Computed values

## germanium, sulfur on a lattice site paired with bismuth on a lattice site, energetically preferred configuration in each charge state
r2SCAN results
lowest diagonal component of the elastic dipole tensor in its principal axes, for charge state +1 and a Fermi level at the valence band edge (positive if it swells the crystal): 3.8 eV
second-largest principal value of the elastic dipole tensor Pij at q = +1 with the Fermi level at the valence band edge (positive sign for expansion): 3.8 eV
highest principal component of the elastic dipole tensor, P_max (charge state +1, Fermi level at the valence band maximum, positive for expansion of the host): 14.3 eV

## monoclinic zirconium dioxide, titanium dopant on a zirconium site paired with a carbon dopant on an oxygen site, energetically preferred configuration in each charge state
HSE06 results
remark: not checked against measurements
lowest diagonal component of the elastic dipole tensor in its principal axes, for charge state -2 and a Fermi level at the valence band edge (positive if it swells the crystal): -2.3 eV
second-largest principal value of the elastic dipole tensor Pij at q = -2 with the Fermi level at the valence band edge (positive sign for expansion): 0.7 eV
highest principal component of the elastic dipole tensor, P_max (charge state -2, Fermi level at the valence band maximum, positive for expansion of the host): 8.2 eV

## HfO2 [Pca21], C on O's site next to N on O's site, in its lowest form at each charge
DD-r2SCAN results
remark: the supercell may bias an open shell's anisotropy; not checked against measurements
lowest eigenvalue of the elastic dipole tensor in charge state 0 (positive for lattice expansion): -12.4 eV
middle principal value of the elastic dipole tensor Pij at q = 0 (positive = expands the crystal): 7.9 eV
P1 in the 0 charge state (elastic dipole principal values ordered P1 ≥ P2 ≥ P3, positive for dilatation of the crystal): 19.3 eV

## bixbyite indium(III) oxide [#206], zinc dopant on an indium site paired with a molybdenum dopant on an indium site, energetically preferred configuration in each charge state
HSE06 results
remark: not checked against measurements
lowest diagonal component of the elastic dipole tensor in its principal axes, for charge state +2 and a Fermi level at the valence band edge (positive if it swells the crystal): -6.4 eV
second-largest principal value of the elastic dipole tensor Pij at q = +2 with the Fermi level at the valence band edge (positive sign for expansion): -4.4 eV
highest principal component of the elastic dipole tensor, P_max (charge state +2, Fermi level at the valence band maximum, positive for expansion of the host): -1.5 eV

## α-aluminum oxide, vacancy on the oxygen sublattice paired with a gallium dopant on an aluminum site, energetically preferred configuration in each charge state
r2SCAN results
remark: not checked against measurements
lowest eigenvalue of the elastic dipole tensor in charge state 0 (positive for lattice expansion): -2.1 eV
middle principal value of the elastic dipole tensor Pij at q = 0 (positive = expands the crystal): 2.6 eV
P1 in the 0 charge state (elastic dipole principal values ordered P1 ≥ P2 ≥ P3, positive for dilatation of the crystal): 5.8 eV

## 4H-silicon carbide, gallium dopant on a silicon site paired with a boron dopant on a carbon site, energetically preferred configuration in each charge state
r2SCAN results
remark: not checked against measurements
lowest diagonal component of the elastic dipole tensor in its principal axes, for charge state -1 and a Fermi level at the valence band edge (positive if it swells the crystal): 5.8 eV
second-largest principal value of the elastic dipole tensor Pij at q = -1 with the Fermi level at the valence band edge (positive sign for expansion): 13.7 eV
highest principal component of the elastic dipole tensor, P_max (charge state -1, Fermi level at the valence band maximum, positive for expansion of the host): 18.3 eV

## hexagonal lanthana [#164], vacancy on the oxygen sublattice paired with a zirconium dopant on a lanthanum site, energetically preferred configuration in each charge state
r2SCAN results
remark: not checked against measurements
lowest diagonal component of the elastic dipole tensor in its principal axes, for charge state +1 and a Fermi level at the valence band edge (positive if it swells the crystal): -6.7 eV
second-largest principal value of the elastic dipole tensor Pij at q = +1 with the Fermi level at the valence band edge (positive sign for expansion): -4.8 eV
highest principal component of the elastic dipole tensor, P_max (charge state +1, Fermi level at the valence band maximum, positive for expansion of the host): 0.0 eV

## beta-silicon nitride, carbon dopant on a silicon site paired with a carbon dopant on a silicon site, energetically preferred configuration in each charge state
r2SCAN results
remark: the pair may not be bound; not checked against measurements
lowest eigenvalue of the elastic dipole tensor in charge state 0 (positive for lattice expansion): -23.5 eV
middle principal value of the elastic dipole tensor Pij at q = 0 (positive = expands the crystal): -16.2 eV
P1 in the 0 charge state (elastic dipole principal values ordered P1 ≥ P2 ≥ P3, positive for dilatation of the crystal): -7.8 eV

## wurtzite GaN [P63mc], Sn on Ga's site next to interstitial F, in its lowest form at each charge
HSE06 results
remark: not checked against measurements
lowest eigenvalue of the elastic dipole tensor in charge state 0 (positive for lattice expansion): 16.2 eV
middle principal value of the elastic dipole tensor Pij at q = 0 (positive = expands the crystal): 16.9 eV
P1 in the 0 charge state (elastic dipole principal values ordered P1 ≥ P2 ≥ P3, positive for dilatation of the crystal): 18.6 eV

## rutile tin dioxide [#136], nitrogen interstitial, lowest-energy state along the hop path
r2SCAN results
remark: not checked against measurements
lowest diagonal component of the elastic dipole tensor in its principal axes, for charge state +3 and a Fermi level at the valence band edge (positive if it swells the crystal): 8.1 eV
second-largest principal value of the elastic dipole tensor Pij at q = +3 with the Fermi level at the valence band edge (positive sign for expansion): 15.4 eV
highest principal component of the elastic dipole tensor, P_max (charge state +3, Fermi level at the valence band maximum, positive for expansion of the host): 18.6 eV

## zinc-blende InP [F-43m], P on In's site next to P on In's site, in its lowest form at each charge
r2SCAN results
lowest diagonal component of the elastic dipole tensor in its principal axes, for charge state -2 and a Fermi level at the valence band edge (positive if it swells the crystal): -11.0 eV
second-largest principal value of the elastic dipole tensor Pij at q = -2 with the Fermi level at the valence band edge (positive sign for expansion): -6.7 eV
highest principal component of the elastic dipole tensor, P_max (charge state -2, Fermi level at the valence band maximum, positive for expansion of the host): 2.5 eV

## cuprite copper(I) oxide, nitrogen dopant on an oxygen site paired with a chlorine dopant on an oxygen site, energetically preferred configuration in each charge state
HSE06 results
remark: the supercell may bias an open shell's anisotropy; not checked against measurements
lowest diagonal component of the elastic dipole tensor in its principal axes, for charge state +1 and a Fermi level at the valence band edge (positive if it swells the crystal): 9.9 eV
second-largest principal value of the elastic dipole tensor Pij at q = +1 with the Fermi level at the valence band edge (positive sign for expansion): 10.8 eV
highest principal component of the elastic dipole tensor, P_max (charge state +1, Fermi level at the valence band maximum, positive for expansion of the host): 12.6 eV

## aluminum nitride, zirconium dopant on an aluminum site paired with a beryllium dopant on an aluminum site, energetically preferred configuration in each charge state
HSE06 results
remark: not checked against measurements
lowest diagonal component of the elastic dipole tensor in its principal axes, for charge state +1 and a Fermi level at the valence band edge (positive if it swells the crystal): 5.7 eV
second-largest principal value of the elastic dipole tensor Pij at q = +1 with the Fermi level at the valence band edge (positive sign for expansion): 6.2 eV
highest principal component of the elastic dipole tensor, P_max (charge state +1, Fermi level at the valence band maximum, positive for expansion of the host): 13.3 eV

## gallium arsenide, selenium dopant on an arsenic site paired with a carbon dopant on an arsenic site, energetically preferred configuration in each charge state
HSE06 results
lowest eigenvalue of the elastic dipole tensor in charge state 0 (positive for lattice expansion): -11.8 eV
middle principal value of the elastic dipole tensor Pij at q = 0 (positive = expands the crystal): -11.7 eV
P1 in the 0 charge state (elastic dipole principal values ordered P1 ≥ P2 ≥ P3, positive for dilatation of the crystal): -10.2 eV

## cubic boron nitride, carbon dopant on a boron site paired with a carbon dopant on a boron site, energetically preferred configuration in each charge state
DD-r2SCAN results
remark: the pair may not be bound; not checked against measurements
lowest diagonal component of the elastic dipole tensor in its principal axes, for charge state +2 and a Fermi level at the valence band edge (positive if it swells the crystal): -6.0 eV
second-largest principal value of the elastic dipole tensor Pij at q = +2 with the Fermi level at the valence band edge (positive sign for expansion): -5.2 eV
highest principal component of the elastic dipole tensor, P_max (charge state +2, Fermi level at the valence band maximum, positive for expansion of the host): -4.7 eV

## disilicon dinitride oxide [#36], vanadium dopant on a silicon site, energetically preferred configuration in each charge state
HSE06 results
remark: the supercell may bias an open shell's anisotropy; not checked against measurements
lowest diagonal component of the elastic dipole tensor in its principal axes, for charge state -1 and a Fermi level at the valence band edge (positive if it swells the crystal): 7.0 eV
second-largest principal value of the elastic dipole tensor Pij at q = -1 with the Fermi level at the valence band edge (positive sign for expansion): 11.3 eV
highest principal component of the elastic dipole tensor, P_max (charge state -1, Fermi level at the valence band maximum, positive for expansion of the host): 15.8 eV

## alpha-quartz GeO2 [P3121], interstitial Mo, in the lowest form on its migration path
HSE06 results
remark: a rival form or path lies close; the supercell may bias an open shell's anisotropy; not checked against measurements
lowest diagonal component of the elastic dipole tensor in its principal axes, for charge state +2 and a Fermi level at the valence band edge (positive if it swells the crystal): 1.7 eV
second-largest principal value of the elastic dipole tensor Pij at q = +2 with the Fermi level at the valence band edge (positive sign for expansion): 6.7 eV
highest principal component of the elastic dipole tensor, P_max (charge state +2, Fermi level at the valence band maximum, positive for expansion of the host): 7.4 eV

## cubic diamond (carbon), silicon on a lattice site paired with beryllium on a lattice site, energetically preferred configuration in each charge state
HSE06 results
lowest diagonal component of the elastic dipole tensor in its principal axes, for charge state -1 and a Fermi level at the valence band edge (positive if it swells the crystal): 19.4 eV
second-largest principal value of the elastic dipole tensor Pij at q = -1 with the Fermi level at the valence band edge (positive sign for expansion): 39.8 eV
highest principal component of the elastic dipole tensor, P_max (charge state -1, Fermi level at the valence band maximum, positive for expansion of the host): 39.8 eV

## C-type scandia, vacancy on the scandium sublattice paired with an aluminum dopant on a scandium site, energetically preferred configuration in each charge state
DD-r2SCAN results
remark: the pair may not be bound; not checked against measurements
lowest diagonal component of the elastic dipole tensor in its principal axes, for charge state -3 and a Fermi level at the valence band edge (positive if it swells the crystal): -1.6 eV
second-largest principal value of the elastic dipole tensor Pij at q = -3 with the Fermi level at the valence band edge (positive sign for expansion): 0.5 eV
highest principal component of the elastic dipole tensor, P_max (charge state -3, Fermi level at the valence band maximum, positive for expansion of the host): 8.2 eV

## silicon, boron on a lattice site paired with gold on a lattice site, energetically preferred configuration in each charge state
HSE06 results
lowest diagonal component of the elastic dipole tensor in its principal axes, for charge state +1 and a Fermi level at the valence band edge (positive if it swells the crystal): -12.2 eV
second-largest principal value of the elastic dipole tensor Pij at q = +1 with the Fermi level at the valence band edge (positive sign for expansion): -12.2 eV
highest principal component of the elastic dipole tensor, P_max (charge state +1, Fermi level at the valence band maximum, positive for expansion of the host): -2.3 eV

## alpha-quartz silica [#154], hydrogen interstitial paired with a sulfur dopant on an oxygen site, energetically preferred configuration in each charge state
DD-r2SCAN results
remark: not checked against measurements
lowest diagonal component of the elastic dipole tensor in its principal axes, for charge state +1 and a Fermi level at the valence band edge (positive if it swells the crystal): 1.1 eV
second-largest principal value of the elastic dipole tensor Pij at q = +1 with the Fermi level at the valence band edge (positive sign for expansion): 2.5 eV
highest principal component of the elastic dipole tensor, P_max (charge state +1, Fermi level at the valence band maximum, positive for expansion of the host): 9.0 eV

## CuAu-I ordered InGaAs2, vacancy on the indium sublattice paired with a silicon dopant on an indium site, chemically ordered alloy, most stable configuration at every charge state
HSE06 results
remark: not checked against measurements
lowest diagonal component of the elastic dipole tensor in its principal axes, for charge state -2 and a Fermi level at the valence band edge (positive if it swells the crystal): -18.7 eV
second-largest principal value of the elastic dipole tensor Pij at q = -2 with the Fermi level at the valence band edge (positive sign for expansion): -17.0 eV
highest principal component of the elastic dipole tensor, P_max (charge state -2, Fermi level at the valence band maximum, positive for expansion of the host): -13.3 eV

## rhombohedral LAO [#167], vacancy on the lanthanum sublattice paired with a silicon dopant on an aluminum site, energetically preferred configuration in each charge state
HSE06 results
remark: rough, as the host's stress is far from linear; not checked against measurements
lowest diagonal component of the elastic dipole tensor in its principal axes, for charge state -2 and a Fermi level at the valence band edge (positive if it swells the crystal): -10.9 eV
second-largest principal value of the elastic dipole tensor Pij at q = -2 with the Fermi level at the valence band edge (positive sign for expansion): -10.9 eV
highest principal component of the elastic dipole tensor, P_max (charge state -2, Fermi level at the valence band maximum, positive for expansion of the host): -3.1 eV

## HZO [#7], lanthanum dopant on a hafnium site paired with a carbon dopant on an oxygen site, chemically ordered alloy, most stable configuration at every charge state
HSE06 results
remark: not checked against measurements
lowest diagonal component of the elastic dipole tensor in its principal axes, for charge state -1 and a Fermi level at the valence band edge (positive if it swells the crystal): 14.8 eV
second-largest principal value of the elastic dipole tensor Pij at q = -1 with the Fermi level at the valence band edge (positive sign for expansion): 19.8 eV
highest principal component of the elastic dipole tensor, P_max (charge state -1, Fermi level at the valence band maximum, positive for expansion of the host): 33.1 eV

## zinc selenide, vacancy on the selenium sublattice paired with an indium dopant on a zinc site, energetically preferred configuration in each charge state
r2SCAN results
remark: the pair may not be bound; not checked against measurements
lowest diagonal component of the elastic dipole tensor in its principal axes, for charge state +3 and a Fermi level at the valence band edge (positive if it swells the crystal): 16.3 eV
second-largest principal value of the elastic dipole tensor Pij at q = +3 with the Fermi level at the valence band edge (positive sign for expansion): 16.9 eV
highest principal component of the elastic dipole tensor, P_max (charge state +3, Fermi level at the valence band maximum, positive for expansion of the host): 16.9 eV

## cadmium telluride, vacancy on the tellurium sublattice paired with a phosphorus dopant on a tellurium site, energetically preferred configuration in each charge state
DD-r2SCAN results
remark: not checked against measurements
lowest diagonal component of the elastic dipole tensor in its principal axes, for charge state +1 and a Fermi level at the valence band edge (positive if it swells the crystal): 2.1 eV
second-largest principal value of the elastic dipole tensor Pij at q = +1 with the Fermi level at the valence band edge (positive sign for expansion): 2.2 eV
highest principal component of the elastic dipole tensor, P_max (charge state +1, Fermi level at the valence band maximum, positive for expansion of the host): 2.9 eV

## WC-type tantalum nitride, vacancy on the nitrogen sublattice paired with a carbon dopant on a nitrogen site, lowest-energy state along the hop path
RPBE results
remark: a rival form or path lies close; a doubtful electronic state; not checked against measurements
lowest principal value of the force dipole tensor (positive when it dilates the crystal): 0.1 eV
median of the three elastic dipole tensor eigenvalues (positive when the crystal tends to expand): 1.5 eV
P1 (elastic dipole principal values ordered P1 ≥ P2 ≥ P3, positive for dilatation of the crystal): 5.1 eV

## magnesium oxide, nitrogen dopant on an oxygen site paired with a nitrogen dopant on an oxygen site, energetically preferred configuration in each charge state
HSE06 results
remark: the supercell may bias an open shell's anisotropy; not checked against measurements
lowest diagonal component of the elastic dipole tensor in its principal axes, for charge state +3 and a Fermi level at the valence band edge (positive if it swells the crystal): 20.6 eV
second-largest principal value of the elastic dipole tensor Pij at q = +3 with the Fermi level at the valence band edge (positive sign for expansion): 21.3 eV
highest principal component of the elastic dipole tensor, P_max (charge state +3, Fermi level at the valence band maximum, positive for expansion of the host): 27.4 eV

## β-gallium(III) oxide [#12], magnesium dopant on a gallium site paired with an iron dopant on a gallium site, energetically preferred configuration in each charge state
DD-r2SCAN results
remark: the supercell may bias an open shell's anisotropy; not checked against measurements
lowest eigenvalue of the elastic dipole tensor in charge state 0 (positive for lattice expansion): -0.3 eV
middle principal value of the elastic dipole tensor Pij at q = 0 (positive = expands the crystal): 1.7 eV
P1 in the 0 charge state (elastic dipole principal values ordered P1 ≥ P2 ≥ P3, positive for dilatation of the crystal): 4.6 eV

## zircon-type hafnium silicate, vacancy on the oxygen sublattice paired with a carbon dopant on an oxygen site, lowest-energy state along the hop path
r2SCAN results
remark: a rival form or path lies close; not checked against measurements
lowest diagonal component of the elastic dipole tensor in its principal axes, for charge state -2 and a Fermi level at the valence band edge (positive if it swells the crystal): 6.0 eV
second-largest principal value of the elastic dipole tensor Pij at q = -2 with the Fermi level at the valence band edge (positive sign for expansion): 7.5 eV
highest principal component of the elastic dipole tensor, P_max (charge state -2, Fermi level at the valence band maximum, positive for expansion of the host): 9.5 eV

## gallium phosphide, vacancy on the gallium sublattice paired with a sulfur dopant on a phosphorus site, energetically preferred configuration in each charge state
HSE06 results
remark: the spin is unsure; not checked against measurements
lowest eigenvalue of the elastic dipole tensor in charge state 0 (positive for lattice expansion): -6.9 eV
middle principal value of the elastic dipole tensor Pij at q = 0 (positive = expands the crystal): -6.9 eV
P1 in the 0 charge state (elastic dipole principal values ordered P1 ≥ P2 ≥ P3, positive for dilatation of the crystal): 1.2 eV

## calcium fluoride [#225], hydrogen interstitial paired with a sodium dopant on a calcium site, energetically preferred configuration in each charge state
DD-r2SCAN results
remark: the supercell may bias an open shell's anisotropy; not checked against measurements
lowest diagonal component of the elastic dipole tensor in its principal axes, for charge state +1 and a Fermi level at the valence band edge (positive if it swells the crystal): -2.1 eV
second-largest principal value of the elastic dipole tensor Pij at q = +1 with the Fermi level at the valence band edge (positive sign for expansion): 4.4 eV
highest principal component of the elastic dipole tensor, P_max (charge state +1, Fermi level at the valence band maximum, positive for expansion of the host): 8.3 eV